When intermetallic Rh₄AgGa₅ in P4/mmm, No. 123 is calculated with DFT (r2SCAN), the per-atom electron population of the occupied Rh(4d) states is 8.4, the barycentre of the filled part of the Rh 4d band referenced to the Fermi energy is -3.18 eV, the per-atom electron population of the occupied Ag(4d) states is 9.7, the barycentre of the filled part of the Ag 4d band referenced to the Fermi energy is -5.72 eV, the per-atom electron population of the occupied Ga(4s) states is 1.0 and the barycentre of the filled part of the Ga 4s band referenced to the Fermi energy is -7.93 eV. When intermetallic ScRuGa₃ in Pm3̄m, No. 221 is calculated with DFT (r2SCAN), the per-atom electron population of the occupied Ga(4p) states is 2.1 and the barycentre of the filled part of the Ga 4p band referenced to the Fermi energy is -3.60 eV. We ran DFT (r2SCAN) on CaLa5Sn3 in P63/mcm and found that its per-atom electron population of the occupied Sn(5p) states is 3.0 and its barycentre of the filled part of the Sn 5p band referenced to the Fermi energy is -1.90 eV. When intermetallic VAl₁₂ in Im3̄, No. 204 is calculated with DFT (r2SCAN), the per-atom electron population of the occupied V(3d) states is 4.2, the barycentre of the filled part of the V 3d band referenced to the Fermi energy is -1.60 eV, the per-atom electron population of the occupied Al(3p) states is 2.1 and the barycentre of the filled part of the Al 3p band referenced to the Fermi energy is -3.95 eV. We ran DFT (r2SCAN) on intermetallic V₄Cr₃ in Cm, No. 8 and found that its per-atom electron population of the occupied V(3d) states is 3.9, its barycentre of the filled part of the V 3d band referenced to the Fermi energy is -1.50 eV, its per-atom electron population of the occupied Cr(3d) states is 5.2 and its barycentre of the filled part of the Cr 3d band referenced to the Fermi energy is -1.74 eV. When Ag₃As (silver arsenide) in Pm3̄m, No. 221 is calculated with DFT (r2SCAN), the per-atom electron population of the occupied Ag(4d) states is 9.8, the barycentre of the filled part of the Ag 4d band referenced to the Fermi energy is -4.70 eV, the per-atom electron population of the occupied As(4s) states is 1.9, the barycentre of the filled part of the As 4s band referenced to the Fermi energy is -10.83 eV, the per-atom electron population of the occupied As(4p) states is 3.9 and the barycentre of the filled part of the As 4p band referenced to the Fermi energy is -3.34 eV. When C7H12NO5P in P-1 is calculated with r2SCAN+rVV10, the per-atom electron population of the occupied C(2p) states is 2.8, the normalized first moment of the occupied C 2p projected density of states about the VBM is -4.79 eV, the per-atom electron population of the occupied H(1s) states is 0.6, the normalized first moment of the occupied H 1s projected density of states about the VBM is -6.33 eV, the per-atom electron population of the occupied P(3p) states is 1.1 and the normalized first moment of the occupied P 3p projected density of states about the VBM is -6.24 eV. We ran DFT (r2SCAN) on intermetallic PdAuAl₂ in P4/mmm, No. 123 and found that its per-atom electron population of the occupied Pd(4d) states is 9.4, its barycentre of the filled part of the Pd 4d band referenced to the Fermi energy is -4.34 eV, its per-atom electron population of the occupied Au(5d) states is 9.6, its barycentre of the filled part of the Au 5d band referenced to the Fermi energy is -6.09 eV, its per-atom electron population of the occupied Al(3p) states is 2.3 and its barycentre of the filled part of the Al 3p band referenced to the Fermi energy is -4.79 eV. When La12RhIr6 in R-3 is calculated with DFT (r2SCAN), the per-atom electron population of the occupied La(5d) states is 2.1, the barycentre of the filled part of the La 5d band referenced to the Fermi energy is -2.23 eV, the per-atom electron population of the occupied La(4f) states is 0.2, the barycentre of the filled part of the La 4f band referenced to the Fermi energy is -2.38 eV, the per-atom electron population of the occupied Rh(4d) states is 8.3 and the barycentre of the filled part of the Rh 4d band referenced to the Fermi energy is -3.05 eV. When Y₃Pd₅Si (yttrium palladium silicide) in Imma, No. 74 is calculated with DFT (r2SCAN), the per-atom electron population of the occupied Y(4d) states is 1.9, the barycentre of the filled part of the Y 4d band referenced to the Fermi energy is -2.44 eV, the per-atom electron population of the occupied Pd(4d) states is 9.3, the barycentre of the filled part of the Pd 4d band referenced to the Fermi energy is -3.35 eV, the per-atom electron population of the occupied Si(3p) states is 3.0 and the barycentre of the filled part of the Si 3p band referenced to the Fermi energy is -3.73 eV. When Mg5ZnGa2 in P63/mmc is calculated with DFT (r2SCAN), the per-atom electron population of the occupied Zn(3d) states is 10, the barycentre of the filled part of the Zn 3d band referenced to the Fermi energy is -7.99 eV, the per-atom electron population of the occupied Ga(4s) states is 1.6, the barycentre of the filled part of the Ga 4s band referenced to the Fermi energy is -6.71 eV, the per-atom electron population of the occupied Ga(4p) states is 3.9 and the barycentre of the filled part of the Ga 4p band referenced to the Fermi energy is -2.53 eV. When intermetallic VMo₂Rh₃ in Cmmm, No. 65 is calculated with DFT (r2SCAN), the per-atom electron population of the occupied V(3d) states is 3.8, the barycentre of the filled part of the V 3d band referenced to the Fermi energy is -1.86 eV, the per-atom electron population of the occupied Mo(4d) states is 5.2, the barycentre of the filled part of the Mo 4d band referenced to the Fermi energy is -2.78 eV, the per-atom electron population of the occupied Rh(4d) states is 8.2 and the barycentre of the filled part of the Rh 4d band referenced to the Fermi energy is -3.18 eV. When YbCmTe3 in Cmcm is calculated with r2SCAN+rVV10, the per-atom electron population of the occupied Yb(5d) states is 1.9, the per-atom electron population of the occupied Yb(4f) states is 13.5, the barycentre of the filled part of the Yb 4f band referenced to the Fermi energy is -1.02 eV, the Cm 6d electron count per atom (filled states) is 2.0, the Cm 5f electron count per atom (filled states) is 7.1 and the band center ε_5f − EF of occupied Cm states is -3.32 eV. When V₂MnFr₂O₆Br₂ in Cmm2, No. 35 is calculated with r2SCAN+U, the per-atom electron population of the occupied Br(4p) states is 5.7 and the normalized first moment of the occupied Br 4p projected density of states about the VBM is -1.11 eV. We ran DFT (r2SCAN) on MgAl2(AsO4)2(OH)2·8H2O in P-1 and found that its per-atom electron population of the occupied Al(3p) states is 0.7, its normalized first moment of the occupied Al 3p projected density of states about the VBM is -4.18 eV, its per-atom electron population of the occupied H(1s) states is 0.4, its normalized first moment of the occupied H 1s projected density of states about the VBM is -6.48 eV, its per-atom electron population of the occupied As(4s) states is 0.5 and its normalized first moment of the occupied As 4s projected density of states about the VBM is -8.33 eV. When Mn₃Sm₂Sb₄S₁₂ in P1̄, No. 2 is calculated with DFT (r2SCAN), the per-atom electron population of the occupied S(3p) states is 4.8 and the normalized first moment of the occupied S 3p projected density of states about the VBM is -3.10 eV. When intermetallic Ba₂Pd₂Sn in Fdd2, No. 43 is calculated with DFT (r2SCAN), the per-atom electron population of the occupied Ba(5p) states is 6.0, the barycentre of the filled part of the Ba 5p band referenced to the Fermi energy is -14.23 eV, the per-atom electron population of the occupied Pd(4d) states is 9.6, the barycentre of the filled part of the Pd 4d band referenced to the Fermi energy is -2.95 eV, the per-atom electron population of the occupied Sn(5s) states is 1.6 and the barycentre of the filled part of the Sn 5s band referenced to the Fermi energy is -7.57 eV. When Cs₃Y₃PuS₈ (cesium yttrium plutonium sulfide) in R3̄m, No. 166 is calculated with r2SCAN+rVV10, the per-atom electron population of the occupied Cs(5p) states is 6.0, the normalized first moment of the occupied Cs 5p projected density of states about the VBM is -8.08 eV, the per-atom electron population of the occupied Y(4d) states is 1.7, the per-atom electron population of the occupied Pu(6d) states is 2.4, the per-atom electron population of the occupied Pu(5f) states is 5.0 and the normalized first moment of the occupied Pu 5f projected density of states about the VBM is -1.17 eV. When RbPtWO₆ (rubidium platinum tungsten oxide) in Imma, No. 74 is calculated with DFT (r2SCAN), the per-atom electron population of the occupied O(2p) states is 4.8 and the barycentre of the filled part of the O 2p band referenced to the Fermi energy is -3.15 eV. We ran DFT (r2SCAN) on intermetallic MoCr₄Ga in F4̄3m, No. 216 and found that its per-atom electron population of the occupied Mo(4d) states is 5.3, its barycentre of the filled part of the Mo 4d band referenced to the Fermi energy is -2.59 eV, its per-atom electron population of the occupied Cr(3d) states is 5.2, its barycentre of the filled part of the Cr 3d band referenced to the Fermi energy is -2.34 eV, its per-atom electron population of the occupied Ga(4s) states is 1.0 and its barycentre of the filled part of the Ga 4s band referenced to the Fermi energy is -7.96 eV. When Cs₃AlSb₂ (cesium aluminum antimonide) in Ibam, No. 72 is calculated with r2SCAN+rVV10, the per-atom electron population of the occupied Cs(5p) states is 6.0, the normalized first moment of the occupied Cs 5p projected density of states about the VBM is -9.86 eV, the per-atom electron population of the occupied Al(3p) states is 2.0, the per-atom electron population of the occupied Sb(5s) states is 1.6, the normalized first moment of the occupied Sb 5s projected density of states about the VBM is -8.21 eV and the per-atom electron population of the occupied Sb(5p) states is 4.3. We ran DFT (r2SCAN) on Sr2LaPaO6 in P21/c and found that its per-atom electron population of the occupied La(5d) states is 1.2, its normalized first moment of the occupied La 5d projected density of states about the VBM is -2.02 eV, its per-atom electron population of the occupied La(4f) states is 0.3, its normalized first moment of the occupied La 4f projected density of states about the VBM is -1.04 eV, its per-atom electron population of the occupied Pa(6d) states is 1.7 and its normalized first moment of the occupied Pa 6d projected density of states about the VBM is -2.49 eV. When Y3HfGa12 in P4/mmm is calculated with DFT (r2SCAN), the per-atom electron population of the occupied Ga(4p) states is 1.9 and the barycentre of the filled part of the Ga 4p band referenced to the Fermi energy is -3.50 eV. When half-Heusler SnCoTa in F4̄3m, No. 216 is calculated with DFT (r2SCAN), the per-atom electron population of the occupied Ta(5d) states is 4.0, the normalized first moment of the occupied Ta 5d projected density of states about the VBM is -1.87 eV, the per-atom electron population of the occupied Co(3d) states is 8.0, the normalized first moment of the occupied Co 3d projected density of states about the VBM is -1.45 eV, the per-atom electron population of the occupied Sn(5s) states is 1.3 and the normalized first moment of the occupied Sn 5s projected density of states about the VBM is -7.77 eV. When CHF2KO4S2 in P21/c is calculated with r2SCAN+rVV10, the per-atom electron population of the occupied K(3p) states is 6.0, the normalized first moment of the occupied K 3p projected density of states about the VBM is -11.41 eV, the per-atom electron population of the occupied H(1s) states is 0.6, the normalized first moment of the occupied H 1s projected density of states about the VBM is -6.28 eV, the per-atom electron population of the occupied C(2p) states is 3.6 and the normalized first moment of the occupied C 2p projected density of states about the VBM is -3.64 eV. We ran r2SCAN+rVV10 on AsP in P3m1 and found that its per-atom electron population of the occupied As(4s) states is 1.8, its barycentre of the filled part of the As 4s band referenced to the Fermi energy is -11.30 eV, its per-atom electron population of the occupied As(4p) states is 3.1, its barycentre of the filled part of the As 4p band referenced to the Fermi energy is -4.67 eV, its per-atom electron population of the occupied P(3p) states is 3.3 and its barycentre of the filled part of the P 3p band referenced to the Fermi energy is -4.34 eV. When UTaN₂ (uranium tantalum nitride) in Pnma, No. 62 is calculated with DFT (r2SCAN), the per-atom electron population of the occupied U(6d) states is 2.0, the barycentre of the filled part of the U 6d band referenced to the Fermi energy is -4.34 eV, the per-atom electron population of the occupied U(5f) states is 2.9, the barycentre of the filled part of the U 5f band referenced to the Fermi energy is -1.28 eV, the per-atom electron population of the occupied Ta(5d) states is 3.3 and the barycentre of the filled part of the Ta 5d band referenced to the Fermi energy is -3.58 eV. When Sr₇YbIr₂O₁₂ (strontium ytterbium iridium oxide) in R32, No. 155 is calculated with DFT (r2SCAN), the per-atom electron population of the occupied O(2p) states is 5.1 and the barycentre of the filled part of the O 2p band referenced to the Fermi energy is -3.46 eV. We ran DFT (r2SCAN) on intermetallic La₂NiRh₃Sn₄ in P4̄m2, No. 115 and found that its per-atom electron population of the occupied La(5d) states is 2.0, its barycentre of the filled part of the La 5d band referenced to the Fermi energy is -2.32 eV, its per-atom electron population of the occupied La(4f) states is 0.2, its barycentre of the filled part of the La 4f band referenced to the Fermi energy is -1.63 eV, its per-atom electron population of the occupied Ni(3d) states is 8.9 and its barycentre of the filled part of the Ni 3d band referenced to the Fermi energy is -1.62 eV. We ran DFT (r2SCAN) on intermetallic FeRu₃ in Pmmn, No. 59 and found that its per-atom electron population of the occupied Fe(3d) states is 6.6, its barycentre of the filled part of the Fe 3d band referenced to the Fermi energy is -3.15 eV, its per-atom electron population of the occupied Ru(4d) states is 7.2 and its barycentre of the filled part of the Ru 4d band referenced to the Fermi energy is -3.21 eV. We ran r2SCAN+rVV10 on C₁₄H₁₁NO₄ in C2/c, No. 15 and found that its per-atom electron population of the occupied C(2p) states is 2.6, its normalized first moment of the occupied C 2p projected density of states about the VBM is -5.37 eV, its per-atom electron population of the occupied H(1s) states is 0.6, its normalized first moment of the occupied H 1s projected density of states about the VBM is -6.60 eV, its per-atom electron population of the occupied O(2p) states is 4.5 and its normalized first moment of the occupied O 2p projected density of states about the VBM is -4.96 eV. When CsTlMnCl₄ (cesium thallium manganese chloride) in P2₁/m, No. 11 is calculated with r2SCAN+U+rVV10, the per-atom electron population of the occupied Cs(5p) states is 6.0, the normalized first moment of the occupied Cs 5p projected density of states about the VBM is -6.69 eV, the per-atom electron population of the occupied Tl(6s) states is 1.9, the normalized first moment of the occupied Tl 6s projected density of states about the VBM is -3.27 eV, the per-atom electron population of the occupied Tl(6p) states is 0.8 and the per-atom electron population of the occupied Mn(3d) states is 5.2.